{"compound": "θ-CuGa2", "space_group": "P4/mmm", "method": "hybrid DFT (HSE06)", "near-Fermi-level density of states (DOS, window half-width ≈ 0.4 eV) [states/eV per atom]": 0.211}
{"compound": "nickel sulphate", "space_group": "Cmcm", "system": "neutral S self-interstitial, 48-site supercell", "method": "PBEsol+DMFT", "remark": "not the ground state", "largest long-lived d-shell local moment in the paramagnetic state [Bohr magnetons]": 1.883, "highest instantaneous on-site magnetic moment of the d electrons [Bohr magnetons]": 1.916}
{"compound": "Nb4Mo", "system": "(110) film, about 10 Å thick ({310} on the underlying cubic axes), with Ni for the outermost Nb", "method": "HSEsol", "near-Fermi-level density of states (DOS, window half-width ≈ 0.2 eV) [states/eV per atom]": 0.668}
{"compound": "Cu2InAlS3Se", "space_group": "P1", "system": "Hg-on-Cu substitution (site 1 of 2), substituted fraction x = 1/8", "method": "DFT (LDA)", "remark": "doubtful: it includes the strain energy of another functional's geometry", "substitution energy [eV]": 1.69}